Computed values

formula  symmetry  case  functional  remark  result  experiment
trigonal Sn2Sb2STe4  No. 164  Br incorporated on the Te sublattice (Br_{Te}) (6-fold site), 1 in 16  DFT (LDA)  doubtful: it includes the strain energy of another functional's geometry  substitution energy -0.36 eV  -
Ti2GaN MAX phase  -  -  DFT-r2SCAN  -  lattice constant a 2.997 Å; lattice constant c 13.25 Å  a = 3.004 Å (hexagonal)